Relaxed structures from a DFT study of interstitial Ti at the 30° Shockley partial in Ge (Fd-3m)

They can include metastable forms and reference structures, such as a clean host or a free molecule. Learned potentials proposed many of the starting structures, and made any amorphous part.

The defect in the dipole's cell (Ge576Ti, charge +1, net moment 3 μB), relaxed in r2SCAN:
577
Lattice="21.4749 -19.7064 0.976 20.3655 19.7064 -0.8394 0 0 16.0607" pbc="T T T"
Ge 12.516 9.421 -0.33
Ge 28.772 10.258 -0.282
Ge 17.226 6.144 -0.161
Ge 26.491 6.97 -0.196
Ge 26.472 9.419 -0.199
Ge 14.856 10.233 -0.209
Ge 14.884 12.704 -0.182
Ge 21.938 2.865 -0.059
Ge 17.278 3.686 -0.095
Ge 24.186 6.148 -0.142
Ge 19.547 6.959 -0.134
Ge 19.528 9.417 -0.146
Ge 21.847 10.234 -0.144
Ge 21.855 12.692 -0.111
Ge 17.223 13.516 -0.118
Ge 24.17 13.514 -0.141
Ge 24.208 15.971 -0.072
Ge 17.282 15.977 -0.036
Ge 19.623 16.808 -0.016
Ge 19.741 -0.416 0.082
Ge 15.199 0.403 0.071
Ge 22.038 0.409 0.053
Ge 12.934 -0.431 0.152
Ge 12.969 -2.901 0.285
Ge 29.326 -6.965 0.416
Ge 31.726 -3.626 0.387
Ge 10.748 -6.301 0.459
Ge 31.666 -6.122 0.537
Ge 10.741 -3.895 0.459
Ge 8.411 -7.019 0.584
Ge 6.143 -2.895 0.704
Ge 34.071 -2.827 0.896
Ge 6.204 -0.41 0.879
Ge 3.948 0.427 0.979
Ge 41.296 -0.426 1.114
Ge 39.012 0.417 1.175
Ge 4.234 2.885 1.204
Ge 34.271 -0.377 1.347
Ge 6.603 3.685 1.283
Ge 6.649 6.152 1.369
Ge 34.569 3.77 1.493
Ge 34.586 6.21 1.537
Ge 8.998 6.934 1.581
Ge 32.262 3 1.705
Ge 13.714 6.134 1.749
Ge 29.96 7.019 1.666
Ge 29.944 9.457 1.694
Ge 11.348 10.266 1.651
Ge 9.6 -0.654 1.794
Ge 11.435 2.808 1.753
Ge 13.755 3.668 1.832
Ge 27.699 3.72 1.835
Ge 27.666 6.174 1.801
Ge 16.041 6.957 1.83
Ge 16.032 9.421 1.812
Ge 25.314 10.23 1.819
Ge 25.315 12.679 1.846
Ge 18.457 2.863 1.937
Ge 25.409 2.883 1.914
Ge 20.768 3.683 1.939
Ge 20.713 6.139 1.883
Ge 23.025 6.958 1.87
Ge 23.003 9.412 1.86
Ge 18.36 10.236 1.858
Ge 18.378 12.698 1.892
Ge 20.703 13.518 1.906
Ge 30.086 -0.372 1.953
Ge 25.546 0.43 1.977
Ge 20.755 15.976 1.982
Ge 23.077 16.807 1.959
Ge 16.285 -0.421 2.132
Ge 23.247 -0.408 2.053
Ge 11.749 0.382 2.133
Ge 18.583 0.409 2.088
Ge 18.767 -16.817 2.194
Ge 21.089 -15.988 2.173
Ge 21.137 -13.53 2.247
Ge 21.05 -3.692 2.2
Ge 28.021 -3.73 2.207
Ge 16.419 -2.876 2.223
Ge 23.358 -2.863 2.179
Ge 16.528 -12.686 2.305
Ge 23.464 -12.715 2.263
Ge 23.475 -10.255 2.293
Ge 16.525 -10.236 2.331
Ge 18.837 -9.42 2.291
Ge 25.805 -9.448 2.341
Ge 18.81 -6.966 2.278
Ge 25.788 -6.987 2.311
Ge 14.173 -6.164 2.346
Ge 21.124 -6.149 2.264
Ge 14.127 -3.711 2.291
Ge 30.428 -2.88 2.274
Ge 28.118 -6.179 2.395
Ge 9.582 -3.01 2.433
Ge 32.239 0.642 2.351
Ge 30.496 -10.286 2.51
Ge 11.898 -9.456 2.456
Ge 11.882 -7.019 2.48
Ge 32.846 -6.951 2.593
Ge 7.256 -6.216 2.612
Ge 7.278 -3.778 2.657
Ge 35.196 -6.167 2.794
Ge 7.579 0.373 2.803
Ge 35.243 -3.7 2.894
Ge 37.612 -2.895 2.96
Ge 2.832 -0.427 2.979
Ge 0.548 0.416 3.041
Ge 37.897 -0.436 3.177
Ge 35.642 0.407 3.274
Ge 7.802 2.821 3.272
Ge 35.703 2.891 3.448
Ge 10.178 6.076 3.625
Ge 33.439 7.022 3.566
Ge 10.173 3.58 3.686
Ge 31.136 3.911 3.683
Ge 31.099 6.315 3.688
Ge 12.513 6.932 3.729
Ge 12.519 9.416 3.685
Ge 28.789 10.24 3.733
Ge 26.503 6.974 3.821
Ge 26.478 9.424 3.816
Ge 14.854 10.237 3.807
Ge 14.878 12.71 3.839
Ge 14.949 2.853 3.884
Ge 28.876 3.004 3.867
Ge 17.271 3.679 3.922
Ge 24.249 3.688 3.926
Ge 17.218 6.139 3.855
Ge 24.198 6.144 3.874
Ge 19.54 6.957 3.881
Ge 19.526 9.416 3.867
Ge 21.846 10.236 3.87
Ge 21.861 12.694 3.901
Ge 17.218 13.517 3.904
Ge 24.179 13.515 3.871
Ge 24.227 15.974 3.936
Ge 26.619 -0.392 4.035
Ge 28.91 0.554 3.966
Ge 21.947 2.865 3.956
Ge 17.275 15.979 3.99
Ge 19.611 16.808 4.006
Ge 19.791 -0.413 4.085
Ge 15.073 0.401 4.12
Ge 22.088 0.411 4.059
Ge 22.221 -16.818 4.173
Ge 17.64 -15.978 4.226
Ge 24.561 -15.99 4.196
Ge 17.59 -3.696 4.23
Ge 24.451 -3.735 4.237
Ge 19.891 -2.867 4.201
Ge 26.75 -2.93 4.233
Ti 29.093 -1.985 4.202
Ge 12.766 -0.456 4.231
Ge 17.672 -13.521 4.293
Ge 24.62 -13.529 4.275
Ge 19.988 -12.704 4.265
Ge 26.96 -12.72 4.342
Ge 19.99 -10.247 4.296
Ge 15.371 -9.418 4.349
Ge 22.311 -9.436 4.299
Ge 15.345 -6.969 4.341
Ge 22.282 -6.978 4.284
Ge 24.613 -6.189 4.313
Ge 17.651 -6.148 4.286
Ge 12.97 -2.903 4.308
Ge 13.072 -10.255 4.432
Ge 26.986 -10.25 4.365
Ge 29.337 -6.957 4.437
Ge 29.326 -9.441 4.487
Ge 10.7 -6.172 4.484
Ge 10.683 -3.71 4.492
Ge 31.713 -3.612 4.486
Ge 8.407 -7.02 4.602
Ge 31.67 -6.104 4.566
Ge 6.185 -2.925 4.709
Ge 6.4 -0.459 4.824
Ge 34.087 -2.845 4.906
Ge 4.099 0.406 4.942
Ge 32.325 0.66 4.91
Ge 41.229 -0.426 5.174
Ge 38.944 0.417 5.249
Ge 4.256 2.875 5.207
Ge 34.457 -0.41 5.259
Ge 6.617 3.675 5.278
Ge 6.658 6.145 5.373
Ge 34.597 3.784 5.479
Ge 34.596 6.22 5.549
Ge 32.3 3.007 5.601
Ge 9.003 6.933 5.59
Ge 29.956 7.022 5.74
Ge 29.944 9.459 5.738
Ge 11.351 10.258 5.664
Ge 11.403 2.79 5.783
Ge 13.703 6.12 5.769
Ge 27.659 6.176 5.83
Ge 16.034 6.948 5.846
Ge 16.03 9.414 5.824
Ge 25.312 10.227 5.835
Ge 18.461 2.864 5.948
Ge 25.406 2.865 5.942
Ge 13.737 3.649 5.852
Ge 27.689 3.722 5.893
Ge 20.714 6.139 5.894
Ge 23.026 6.957 5.881
Ge 23.002 9.41 5.872
Ge 18.36 10.231 5.872
Ge 18.383 12.692 5.903
Ge 25.308 12.676 5.867
Ge 20.709 13.516 5.917
Ge 30.348 -0.348 6.026
Ge 20.771 3.684 5.952
Ge 20.765 15.975 5.99
Ge 23.089 16.808 5.965
Ge 16.323 -0.422 6.097
Ge 23.223 -0.412 6.1
Ge 18.612 0.41 6.07
Ge 25.52 0.406 6.071
Ge 18.756 -16.815 6.219
Ge 21.082 -15.984 6.196
Ge 21.049 -3.694 6.227
Ge 16.423 -2.877 6.229
Ge 21.135 -13.525 6.267
Ge 16.536 -12.68 6.316
Ge 23.463 -12.703 6.283
Ge 16.527 -10.232 6.347
Ge 23.483 -10.241 6.312
Ge 18.839 -9.418 6.309
Ge 18.808 -6.965 6.298
Ge 25.815 -6.96 6.345
Ge 21.121 -6.15 6.286
Ge 14.133 -3.714 6.311
Ge 23.355 -2.864 6.251
Ge 11.573 0.355 6.255
Ge 11.898 -9.461 6.444
Ge 25.818 -9.429 6.362
Ge 11.886 -7.025 6.443
Ge 14.179 -6.167 6.354
Ge 28.159 -6.15 6.421
Ge 28.142 -3.681 6.36
Ge 30.497 -10.287 6.526
Ge 30.513 -2.807 6.493
Ge 32.847 -6.964 6.609
Ge 7.248 -6.222 6.633
Ge 9.548 -3 6.582
Ge 7.254 -3.786 6.705
Ge 35.189 -6.162 6.818
Ge 35.24 -3.692 6.924
Ge 2.9 -0.425 6.936
Ge 7.391 0.411 6.927
Ge 37.597 -2.886 6.984
Ge 0.615 0.417 7.01
Ge 37.746 -0.416 7.243
Ge 9.528 -0.648 7.257
Ge 7.765 2.843 7.306
Ge 35.446 0.454 7.364
Ge 35.661 2.92 7.477
Ge 10.168 6.081 7.645
Ge 33.436 7.016 7.581
Ge 10.154 3.587 7.708
Ge 31.161 3.708 7.693
Ge 31.143 6.17 7.698
Ge 12.508 6.932 7.746
Ge 12.519 9.414 7.701
Ge 28.771 10.257 7.75
Ge 26.49 6.971 7.843
Ge 26.471 9.42 7.833
Ge 14.857 10.231 7.82
Ge 14.887 12.701 7.848
Ge 14.964 2.851 7.895
Ge 28.873 2.905 7.881
Ge 17.277 3.686 7.935
Ge 24.24 3.686 7.944
Ge 17.225 6.144 7.868
Ge 24.188 6.141 7.89
Ge 19.546 6.959 7.896
Ge 19.527 9.417 7.883
Ge 21.846 10.235 7.886
Ge 21.855 12.693 7.918
Ge 17.225 13.515 7.912
Ge 24.169 13.515 7.889
Ge 29.057 0.458 7.98
Ge 21.938 2.863 7.974
Ge 17.289 15.976 7.995
Ge 24.207 15.971 7.957
Ge 19.627 16.808 8.014
Ge 19.744 -0.416 8.111
Ge 26.758 -0.411 8.054
Ge 15.198 0.404 8.101
Ge 22.042 0.408 8.089
Ge 22.236 -16.818 8.181
Ge 17.62 -15.981 8.248
Ge 24.574 -15.992 8.2
Ge 17.578 -3.694 8.249
Ge 19.879 -2.87 8.222
Ge 12.933 -0.431 8.182
Ge 17.664 -13.522 8.312
Ge 24.626 -13.531 8.283
Ge 19.983 -12.703 8.283
Ge 19.994 -10.245 8.312
Ge 22.315 -9.427 8.316
Ge 22.297 -6.968 8.299
Ge 24.62 -6.153 8.329
Ge 17.638 -6.149 8.304
Ge 24.571 -3.694 8.256
Ge 12.967 -2.901 8.315
Ge 26.893 -2.859 8.293
Ge 26.967 -12.73 8.351
Ge 26.989 -10.258 8.381
Ge 13.052 -10.243 8.448
Ge 15.362 -9.427 8.366
Ge 15.333 -6.977 8.359
Ge 29.327 -9.449 8.507
Ge 29.337 -6.967 8.467
Ge 10.747 -6.301 8.49
Ge 10.739 -3.895 8.489
Ge 8.41 -7.019 8.615
Ge 31.677 -6.132 8.585
Ge 31.729 -3.645 8.571
Ge 6.142 -2.896 8.733
Ge 34.079 -2.838 8.942
Ge 6.203 -0.41 8.909
Ge 3.947 0.427 9.008
Ge 41.296 -0.426 9.144
Ge 39.012 0.418 9.206
Ge 4.233 2.885 9.234
Ge 6.603 3.683 9.313
Ge 34.27 -0.385 9.385
Ge 6.649 6.15 9.4
Ge 34.567 3.772 9.528
Ge 34.587 6.211 9.571
Ge 8.999 6.931 9.613
Ge 32.263 3.002 9.748
Ge 29.958 7.016 9.702
Ge 29.944 9.454 9.725
Ge 11.354 10.251 9.684
Ge 9.599 -0.654 9.824
Ge 11.435 2.807 9.783
Ge 13.715 6.131 9.78
Ge 27.666 6.164 9.835
Ge 16.033 9.42 9.842
Ge 25.312 10.232 9.85
Ge 13.755 3.667 9.863
Ge 27.705 3.71 9.892
Ge 20.712 6.139 9.912
Ge 16.042 6.956 9.86
Ge 23.024 6.957 9.899
Ge 23.003 9.411 9.888
Ge 18.361 10.236 9.888
Ge 18.379 12.697 9.922
Ge 25.314 12.681 9.877
Ge 20.704 13.518 9.936
Ge 25.544 0.413 10.04
Ge 18.455 2.863 9.966
Ge 25.415 2.869 9.95
Ge 20.766 3.683 9.97
Ge 20.758 15.976 10.013
Ge 23.079 16.807 9.99
Ge 23.246 -0.417 10.085
Ge 30.097 -0.392 10.058
Ge 18.583 0.409 10.117
Ge 18.768 -16.816 10.226
Ge 21.09 -15.986 10.204
Ge 21.064 -3.692 10.233
Ge 23.376 -2.871 10.236
Ge 16.284 -0.42 10.161
Ge 11.749 0.381 10.163
Ge 21.139 -13.528 10.278
Ge 16.529 -12.685 10.337
Ge 23.466 -12.711 10.294
Ge 23.48 -10.25 10.326
Ge 18.837 -9.42 10.322
Ge 18.811 -6.966 10.308
Ge 21.124 -6.148 10.296
Ge 14.124 -3.711 10.32
Ge 28.086 -3.688 10.341
Ge 16.414 -2.875 10.253
Ge 16.526 -10.236 10.362
Ge 25.81 -9.438 10.374
Ge 25.798 -6.974 10.353
Ge 14.172 -6.164 10.376
Ge 28.127 -6.153 10.434
Ge 30.404 -2.822 10.437
Ge 32.247 0.644 10.385
Ge 30.498 -10.29 10.545
Ge 11.897 -9.458 10.487
Ge 11.881 -7.02 10.51
Ge 9.581 -3.01 10.464
Ge 32.858 -6.973 10.626
Ge 7.255 -6.216 10.643
Ge 7.277 -3.778 10.687
Ge 35.202 -6.172 10.824
Ge 7.578 0.373 10.833
Ge 35.265 -3.706 10.926
Ge 37.626 -2.897 10.992
Ge 2.832 -0.427 11.009
Ge 0.549 0.416 11.071
Ge 37.899 -0.437 11.209
Ge 35.643 0.402 11.307
Ge 7.801 2.82 11.303
Ge 35.702 2.888 11.48
Ge 33.431 7.015 11.597
Ge 10.173 3.578 11.717
Ge 31.099 3.889 11.719
Ge 10.179 6.073 11.656
Ge 31.094 6.296 11.72
Ge 12.523 9.409 11.719
Ge 12.514 6.927 11.762
Ge 26.502 6.976 11.849
Ge 26.478 9.425 11.845
Ge 14.857 10.234 11.839
Ge 28.789 10.24 11.763
Ge 14.949 2.853 11.915
Ge 28.869 2.897 11.892
Ge 17.218 6.139 11.886
Ge 24.198 6.144 11.902
Ge 19.54 6.957 11.912
Ge 19.526 9.416 11.898
Ge 21.845 10.236 11.9
Ge 14.881 12.706 11.87
Ge 21.861 12.695 11.931
Ge 17.22 13.515 11.936
Ge 24.179 13.516 11.902
Ge 28.9 0.426 12.026
Ge 21.946 2.865 11.985
Ge 17.27 3.679 11.953
Ge 24.247 3.689 11.953
Ge 17.282 15.976 12.022
Ge 24.227 15.974 11.968
Ge 19.616 16.807 12.039
Ge 19.788 -0.414 12.113
Ge 26.638 -0.415 12.095
Ge 22.084 0.411 12.087
Ge 22.221 -16.818 12.203
Ge 24.561 -15.99 12.226
Ge 19.887 -2.869 12.225
Ge 15.073 0.401 12.151
Ge 17.639 -15.979 12.257
Ge 17.673 -13.522 12.324
Ge 24.62 -13.529 12.305
Ge 19.988 -12.703 12.295
Ge 19.993 -10.245 12.326
Ge 22.312 -9.429 12.329
Ge 22.289 -6.971 12.313
Ge 24.611 -6.157 12.34
Ge 17.649 -6.15 12.316
Ge 17.587 -3.697 12.257
Ge 24.552 -3.699 12.266
Ge 12.969 -2.903 12.338
Ge 26.865 -2.864 12.297
Ge 12.766 -0.456 12.261
Ge 26.96 -12.72 12.372
Ge 26.986 -10.25 12.396
Ge 15.368 -9.421 12.379
Ge 15.344 -6.972 12.371
Ge 13.069 -10.261 12.462
Ge 29.326 -9.44 12.519
Ge 29.337 -6.956 12.468
Ge 10.7 -6.172 12.515
Ge 10.682 -3.709 12.522
Ge 31.693 -3.604 12.506
Ge 8.407 -7.019 12.632
Ge 31.675 -6.101 12.577
Ge 6.186 -2.925 12.74
Ge 34.083 -2.856 12.917
Ge 6.401 -0.459 12.855
Ge 4.099 0.406 12.973
Ge 32.316 0.641 12.951
Ge 41.232 -0.427 13.205
Ge 4.256 2.875 13.238
Ge 34.452 -0.421 13.287
Ge 38.947 0.416 13.279
Ge 6.617 3.675 13.308
Ge 6.658 6.145 13.403
Ge 34.589 3.78 13.507
Ge 32.294 2.993 13.624
Ge 34.594 6.216 13.578
Ge 9.004 6.931 13.62
Ge 11.349 10.26 13.691
Ge 11.404 2.79 13.814
Ge 13.703 6.12 13.803
Ge 29.953 7.022 13.766
Ge 29.944 9.458 13.767
Ge 30.267 -0.358 13.947
Ge 13.738 3.649 13.885
Ge 27.696 3.719 13.886
Ge 20.715 6.14 13.924
Ge 27.659 6.17 13.852
Ge 16.035 6.948 13.878
Ge 23.026 6.959 13.908
Ge 16.03 9.413 13.857
Ge 23.002 9.412 13.902
Ge 18.361 10.23 13.904
Ge 25.312 10.228 13.864
Ge 18.383 12.691 13.935
Ge 25.308 12.676 13.898
Ge 20.709 13.515 13.949
Ge 18.461 2.864 13.979
Ge 25.407 2.875 13.969
Ge 20.771 3.685 13.981
Ge 20.766 15.974 14.023
Ge 23.09 16.808 13.998
Ge 16.323 -0.422 14.128
Ge 23.213 -0.417 14.127
Ge 18.611 0.41 14.099
Ge 25.499 0.419 14.087
Ge 18.757 -16.817 14.249
Ge 21.082 -15.985 14.226
Ge 21.048 -3.694 14.245
Ge 23.352 -2.872 14.24
Ge 21.134 -13.527 14.297
Ge 16.534 -12.682 14.345
Ge 23.46 -12.706 14.312
Ge 23.48 -10.245 14.34
Ge 18.837 -9.42 14.338
Ge 18.807 -6.966 14.327
Ge 21.118 -6.15 14.311
Ge 14.132 -3.714 14.341
Ge 28.092 -3.671 14.335
Ge 16.423 -2.877 14.258
Ge 11.574 0.355 14.287
Ge 16.526 -10.234 14.376
Ge 25.811 -9.433 14.39
Ge 25.803 -6.967 14.362
Ge 14.178 -6.167 14.384
Ge 28.135 -6.142 14.439
Ge 30.42 -2.796 14.41
Ge 11.898 -9.461 14.473
Ge 11.886 -7.025 14.473
Ge 30.497 -10.29 14.553
Ge 32.844 -6.961 14.626
Ge 9.549 -2.999 14.613
Ge 7.248 -6.222 14.664
Ge 7.255 -3.786 14.736
Ge 35.188 -6.164 14.846
Ge 35.236 -3.693 14.941
Ge 37.596 -2.886 15.01
Ge 2.901 -0.425 14.967
Ge 0.616 0.416 15.041
Ge 7.392 0.412 14.958
Ge 9.529 -0.648 15.288
Ge 37.748 -0.417 15.272
Ge 7.765 2.844 15.336
Ge 35.448 0.452 15.384
Ge 35.66 2.918 15.501
Ge 33.435 7.016 15.609
Ge 10.155 3.588 15.739
Ge 31.157 3.707 15.711
Ge 10.168 6.081 15.675
Ge 31.142 6.17 15.723
Ge 12.506 6.937 15.777
Ge 29.043 0.469 15.946
Ge 14.965 2.851 15.927
Ge 28.865 2.913 15.885
Ge 24.238 3.696 15.966
Ge 26.747 -0.405 16.058
Ge 22.236 -16.819 16.211
Ge 24.574 -15.992 16.23
Ge 19.879 -2.87 16.242
Ge 17.619 -15.982 16.277
Ge 17.662 -13.524 16.341
Ge 24.626 -13.532 16.312
Ge 19.981 -12.705 16.313
Ge 19.992 -10.247 16.341
Ge 22.312 -9.43 16.344
Ge 22.291 -6.972 16.325
Ge 24.612 -6.157 16.349
Ge 17.638 -6.149 16.333
Ge 17.579 -3.694 16.277
Ge 24.535 -3.699 16.259
Ge 26.841 -2.858 16.267
Ge 26.967 -12.73 16.381
Ge 26.987 -10.259 16.407
Ge 15.362 -9.427 16.396
Ge 15.333 -6.977 16.389
Ge 13.051 -10.243 16.477
Ge 29.326 -9.449 16.53
